Within harmonic transition-state theory on optB88-vdW//rev-vdW-DF2, the *Ta(NH₂)Cl₅ + *H → *Ta(NH₂)Cl₄ + *HCl step over N-terminated ε-phase TaN(10-11) (remark: the same calculation in rev-vdW-DF2 missed its lab check on barriers; only an estimate, as no saddle converged; a reactant or product has no intact minimum) is found to have a log10(k_f/s⁻¹) at 200 °C, per site at unit coverages of -24.3, a log10(k_f/s⁻¹) at 300 °C, per site at unit coverages of -17.6 and a log10(k_f/s⁻¹) at 400 °C, per site at unit coverages of -13.0. Within r2SCAN+rVV10, the reaction Si-O + NH3 → Si-NH2 + H-O of one molecule with one Si-O bond in SiO₂ in non-crystalline form (representative scissile bond of 1.61 Å, attacked Si center 4-fold coordinated by O, departing O 2-fold by Si with a bond angle of 158°) (remark: this method missed its lab check on reaction energies; a learned potential made the glass) is found to have a reaction energy ΔE referenced to the isolated molecule and the bare glass, negative if favorable of 0.97 eV. (Zn, V) co-doped layered hexagonal AlN with 4.17% Zn and 2.08% V on the cation sites, layers held flat (zero pressure, one Al₄₅Zn₂VN₄₈ SQS) was studied in r2SCAN+rVV10, where its mean Bader charge on Al atoms equals 2.53 e, its mean Bader charge on Zn atoms equals 1.16 e, its mean Bader charge on V atoms equals 2.03 e and its mean Bader charge on N atoms equals -2.46 e. Within B2GP-PLYP-D3(BJ)//ωB97X-D3(BJ), gaseous HfBr(NMe2)3 (name: bromotris(dimethylamido)hafnium) (remark: not checked against measurements; the ion is at best metastable) is found to have a VDE of the anion of 0.88 eV. gaseous CH3CF=CH2 (name: 2-fluoropropene) was studied in r2SCAN-D4//ωB97X-D3(BJ), where its adiabatic ionization energy (AIE) equals 9.23 eV. a single aluminum adatom on the aluminum-terminated (111) face of CsCl-structured RuAl (unreconstructed, termination with the lowest surface energy) was studied in RPBE (remark: not checked against measurements; this ideal face wouldn't be stable in equilibrium; uses lower magnetic states in which it wasn't relaxed), where its E_f,eff (300 °C, stoichiometric bulk reference) equals -0.06 eV. Within HSE06, an As interstitial in trigonal tellurium is found to have a d_NN(As–Te) at q = +3 of 2.61 angstrom, a d_NN(As–Te) at q = +1 of 2.55 angstrom, a d_NN(As–Te) at q = 0 of 2.53 angstrom and a d_NN(As–Te) at q = -1 of 2.55 angstrom. Within ωB97M-V//ωB97X-D3(BJ), electron-impact ion-pair formation from gas-phase SeI₃ giving SeI₂⁺ and I⁻ (remark: not checked against measurements) is found to have a thermodynamic threshold energy at 0 K of 5.80 eV. Within LDA, polar orthorhombic (Pca21) ZrO2 with Ca on 3.12% of the cation sites and compensating vacancies on 1.56% of the O sites ((111) film at -3% biaxial strain, one quasi-random Zr31CaO63 cell, uniform polarization reversal with oxygen crossing the cation planes, through Pbcm) (remark: not checked against measurements) is found to have an activation barrier for ferroelectric switching of 111.0 meV per formula unit, an energy of the polarization-reversed state with respect to the starting state, for a fixed dopant arrangement of -0.2 meV per formula unit and a spontaneous polarisation along c, taken as half the switched charge of 67.4 μC/cm². Within RPBE//rev-vdW-DF2, I–Si bond cleavage in adsorbed SiI, leaving I* and Si*, on tetragonal MoSi₂(112) with Si termination (remark: not checked against measurements; the surface itself rearranges) is found to have a reaction energy E_rxn, non-interacting separate adsorbates of -0.57 eV. Within transition-state theory on optB88-vdW//r2SCAN+rVV10, tricarbonyl(trimethylenemethane)ruthenium adsorbed on a full inhibitor layer of 3-hexyne (bound by hexyne + H* → C6H11*; 2.5 per nm²), less one molecule per cell, on amorphous HfO₂ with 6.7×10¹⁴ OH/cm² (A = 1.19 nm² per cell) (remark: not checked against measurements; one patch of a glass that a learned potential made; with estimated vibrations) is found to have an Arrhenius activation energy for molecular desorption (250 °C) of 0.89 eV, a decadic logarithm of the molecular desorption rate constant in s⁻¹ at 150 °C of 6.9, a decadic logarithm of the molecular desorption rate constant in s⁻¹ at 250 °C of 9.0 and a decadic logarithm of the molecular desorption rate constant in s⁻¹ at 350 °C of 10.3. The reaction O-H* + Mo(PhEt)2 → O-Mo(PhEt)(PhEt·H)* (Mo(PhEt)2 = bis(ethylbenzene)molybdenum) at a full inhibitor layer of aniline (bound by aniline + OH* → C6H6N* + H2O; 4.5 per nm²), less one molecule per cell, on amorphous Al₂O₃ with 7.2×10¹⁴ OH/cm² (cell footprint 1.11 nm², gas pressure set to 10 Pa) was studied in transition-state theory on rev-vdW-DF2//r2SCAN+rVV10 (remark: not checked against measurements; from a constrained structure, not a true saddle; one patch of a glass that a learned potential made; the final products' energy is unknown; the slab has a lower form; with estimated vibrations), where its log10(net TOF / s⁻¹) at 150 °C, without competing reactions equals -76.6, its log10(net TOF / s⁻¹) at 250 °C, without competing reactions equals -62.4 and its log10(net TOF / s⁻¹) at 350 °C, without competing reactions equals -52.7. Within transition-state theory on HSE06-D3(BJ)//r2SCAN+rVV10, the reaction N-H* + Si(OEt)4 → N-Si(OEt)3* + EtOH (first ligand exchange) on β-Si₃N₄(0001), surface coverage 6.0 NH₂ nm⁻² and 6.0 NH nm⁻² (A = 1.50 nm² per surface cell) (remark: r2SCAN+rVV10 missed its lab check on barriers; a higher saddle may lie on the way) is found to have a base-10 logarithm of the rate constant (s⁻¹) at 100 °C, with the adsorbed state as the initial state of -3.1, a base-10 logarithm of the rate constant (s⁻¹) at 200 °C, with the adsorbed state as the initial state of 0.2, a base-10 logarithm of the rate constant (s⁻¹) at 300 °C, with the adsorbed state as the initial state of 2.3 and a base-10 logarithm of the rate constant (s⁻¹) at 400 °C, with the adsorbed state as the initial state of 3.8. An In atom (with a share of the trapped electrons; neighbours O at 2.03, 2.11 and 2.18 Å; nearest metal In at 2.72 Å; 3.72 Å from the defect) at interstitial H (charge -1; as a hydroxyl; nearest metals Zn at 2.6 Å, Zn at 2.6 Å, In at 2.7 Å, Ga at 2.8 Å and Ga at 3.1 Å) in InGaZnO₄ in a low-density amorphous state at 4.75 g/cm³ was studied in r2SCAN (remark: a learned potential made the glass; metals trap two of the electrons, and in HSE06 such forms are almost never as stable as charge +1), where its s-electron gain inside the atomic sphere vs. the same atom with no defect equals 0.11. aqueous Si–N bond cleavage in SiF₃-NHSiH₃ (Si3N4 cluster model) by H2O with the assistance of NH₃ (3 additional explicit H₂O, etchant at 1 mol L⁻¹, alternative pathway (associative) rather than the lowest found) was studied in ωB97M-V/SMD//B3LYP-D4 (remark: this method missed its lab check; the vibrations don't confirm a saddle; ωB97M-V's Si-N barriers are far below those from measured etch rates), where its effective activation Gibbs energy at 25 °C (maximum rise above the lowest preceding minimum, reactants included) equals 33.7 kJ mol⁻¹. Within ωB97M-V/SMD//B3LYP-D4, Si-Br bond cleavage in Si(SiH₃)₃-Br (cluster model of halogen-etched Si) by aqueous OH⁻ (direct reaction in 1 M etchant without forming an adduct, 3 extra explicit solvent waters) (remark: this method missed its lab check; no saddle was found, so a constrained structure stands in for it) is found to have an electronic energy of the transition state relative to the separated reactants (Si-O forms, Si-Br breaks and H transfer) of -26.6 kJ/mol.